Calculated properties

GGA-PBEsol gives CdMg₃O₄ (space group R3̄m, no. 166) a V/N of 10.3 A^3/atom.
HSE predicts that Ag₅Cu₃ (space group P2/m, no. 10) has a mean density of states in a window of roughly ±0.2 eV centred on E_F of 0.226 states/eV per atom.
PET-OMat-S (machine-learned potential) predicts that SrMgAg₂In₂ (space group P3̄m1, no. 164) has a G_H of 16.46 GPa, an E_Hill of 43.57 GPa, a c11 of 82.69 GPa, a c12 of 48.38 GPa, a c13 of 20.28 GPa and a c33 of 51.31 GPa.
rVV10 predicts that LuTaS₄ (space group P2/m, no. 10) has a lowest q = 0 optical phonon frequency ν_opt (minus sign if imaginary) of -124.9 1/cm.